Q: What does DFT-PBEsol give for B2 Co3 Gd1 [P6/mmm] ([0001] axis strained uniaxially by -1.5%)?
A: The mean strain normal to the load axis is 0.483 %.

Q: What does DFT-PBE give for Ir6 Pt1 [R-3m] ([0001] axis strained uniaxially by -0.5%)?
A: The mean strain normal to the load axis is 0.116 %.

Q: What does DFT-PBEsol give for tetragonal zirconium(IV) oxide ([110] axis strained uniaxially by -0.75%)?
A: The mean strain normal to the load axis is 0.162 %.

Q: What does DFT-PBE give for ordered Zn₀.₅Cd₀.₅SnO₃ [R3] ([0001] axis strained uniaxially by +1.2%)?
A: The mean strain normal to the load axis is -0.225 %.